HSE06+D3 predicts that a two-dimensional structure of H₃OBr in No. 160 (2 layers) has a vertical distance between the top and bottom atoms of 4.251 Å and an average interlayer distance d of 3.250 Å.
HSE06+D3(BJ) gives a neutral selenium monovacancy (site 1 of 3) in Pt₃TeS₂Se₃ in No. 156 (36-atom cell, from the pure elements) (remark: doubtful: it includes the strain energy of another functional's geometry) an E_f of 2.00 eV.
r²SCAN predicts that a neutral vanadium monovacancy in AgVF₆ in No. 12 (32-atom cell) has a M_tot per cell of 3.001 μB and a largest single-site spin moment (m_max) of 0.507 μB.
HSE predicts that Zn substituting for Al in Sc2GaAlN4 in Cm (1 in 4) has a calculated largest E_g near the Fermi energy of 2.949 eV and a calculated electronic gap between occupied and empty levels of 0.000 eV.
PBEsol+DMFT gives Fe₇PdB₄ in No. 71 (close pair) a largest long-lived d-shell local moment in the paramagnetic state of 1.497 μB and a largest instantaneous d-shell magnetic moment of 2.219 μB.
HSEsol gives Ti₆Rh₇Al₁₆ in No. 225 a near-Fermi-level density of states (DOS, window half-width ≈ 0.4 eV) of 0.393 states/eV per atom.
r²SCAN-L gives a neutral Ba vacancy (site 1 of 2) in Ba3Ru2NiO9 in P-3m1 (30-atom cell) (remark: not the ground state; doubtful: the moment doesn't fit the electron count, so bands are partly filled on this k-mesh) a M_tot per cell of 5.586 μB and a largest single-site spin moment (m_max) of 1.276 μB.
LDA gives the (11-20) surface of Ga2NAs in R3m (3.6 Å film) (remark: doubtful: it includes the strain energy of another functional's geometry) a γ_surf of 0.42 J/m2.
HSE gives La4InGa2 in R-3m (remark: doubtful: it includes the strain energy of another functional's geometry) a formation energy of -0.49 eV/atom.
BEEF-vdW predicts that a magnesium-for-nickel substitution in gamma′-Ni₃Al in No. 221 (1 in 24) has a substitution energy of 0.46 eV.
GGA-PBEsol gives a (110)-oriented WRh surface in No. 123 (7.7 Å film) a work function φ of 4.75 eV.
v2-sregTM gives neutral arsenic on the antimony site in ordered HfSb₀.₅As₀.₂₅P₀.₂₅ in No. 164 (32-atom cell) (remark: doubtful) a near-Fermi-level density of states (DOS, window half-width ≈ 0.4 eV) of 0.264 states/eV per atom.
r²SCAN predicts that neutral cobalt on the platinum site (next to 4 Co and 8 Pt) in MnCoPt₆ in No. 123 (32-atom cell) (remark: not the ground state) has a mean outward displacement of first-shell atoms from the defect site of -0.046 Å and a maximum atomic displacement in the host lattice of 0.050 Å.
mTASK gives the (10-10) surface of Pt2Pd7 in P-62m (19.7 Å film) a near-Fermi-level density of states (DOS, window half-width ≈ 0.2 eV) of 1.832 states/eV per atom.
GGA-PBEsol gives Bi₂YInO₆ in No. 7 a formation energy of -1.96 eV/atom.
revTPSS predicts that a (110)-oriented Cd₂SPo surface in No. 122 (8.9 Å film) has an EA of 4.06 eV.
HISS+SOC gives a film, in (100) orientation, of InBiS₂ (about 12 Å thick (on the ordered crystal's own axes), with O for the outermost S) a work function φ of 4.19 eV.
r²SCAN gives Mg₄Cu₂AuGe in No. 12 a near-Fermi-level density of states (DOS, window half-width ≈ 0.4 eV) of 0.267 states/eV per atom and a mixing enthalpy with respect to R3̄m Mg₄Au₃Ge and R3̄m Mg₄Cu₃Ge of -16.90 meV atom⁻¹.
HSE06+D3 predicts that SnAsS in No. 2 has a calculated band-gap energy of 1.32 eV.
HSE predicts that Sr substituting for Ca in Ca2Ni3GaSi4 in P-4m2 (1 in 8) (remark: doubtful: the cells may differ in a second way, such as a distortion that only some of them made, so their differences needn't come from the stated change) has a near-Fermi-level density of states (DOS, window half-width ≈ 0.4 eV) of 0.282 states/eV per atom.
MACE-MPA-0 (machine-learned potential) predicts that TaPt₂Si₃ in No. 26 has a volume per atom of 15.3 Å3/atom.
optB88-vdW predicts that Ge₄Si₁₁C in No. 6 has a near-Fermi-level density of states (DOS, window half-width ≈ 0.4 eV) of 0.069 states/eV per atom.
r²SCAN gives a tantalum-for-rhodium substitution in B2 RhIn (6.25% Ta) a unit-cell parameter a of 3.217 Å, an average distance from the dopant site to its 8 nearest neighbors of 2.849 Å and an atomic volume change ΔΩ/Ω_0 of 1.239 %.
r²SCAN gives a neutral rhodium monovacancy in MgMoRh₂ in No. 123 (32-atom cell) a mean outward displacement of first-shell atoms from the defect site of -0.004 Å and a maximum atomic displacement in the host lattice of 0.071 Å.
r²SCAN gives a silver-for-zinc substitution in ordered Mg₀.₄Cd₀.₄Zn₀.₂S in No. 8 (1 in 5) a substitution energy of 2.62 eV.
r²SCAN predicts that neutral tin on the germanium site (next to 1 Si and 3 Sn) in Sn₃GeSi₂ in No. 8 (36-atom cell, from the pure elements) has an E_f of 0.20 eV.
mBEEF gives a neutral platinum monovacancy (next to 2 Mg, 8 Pt and 2 Sn) in MgPt₆Sn in No. 123 (32-atom cell) a near-Fermi-level density of states (DOS, window half-width ≈ 0.4 eV) of 0.591 states/eV per atom.
PET-OMat-S (machine-learned potential) gives a (100)-oriented MnFe₃Co surface in No. 44 (3.6 Å film) a γ_surf of 2.55 J/m2.
HSE gives La₃AuS₆ in No. 2 a unit-cell parameter a of 4.561 Å, a cell parameter along the b axis of 6.849 Å and a length of lattice vector c of 8.551 Å.
r²SCAN gives an indium-for-mercury substitution in BeHgS₂ in No. 115 (1 in 8) a calculated largest E_g near the Fermi energy of 1.425 eV and a calculated electronic gap between occupied and empty levels of 0.000 eV.
LDA predicts that Cr5Fe3 in Cmmm has a magnetic moment per atom of 0.81 μB per atom.
rMS-RPBEl predicts that the neutral sulfur self-interstitial in Y₆As₅S in No. 12 (36-atom cell, from the pure elements) (remark: doubtful: it includes the strain energy of another functional's geometry) has an E_f of 1.99 eV.